Q: What does r2SCAN+U give for A-site-ordered perovskite Cu3LaMn4O12?
A: The L* is 54, the CIELAB red-green coordinate a* is 0.00, the color parameter b* is -10 and the C* value in CIELAB color space is 10.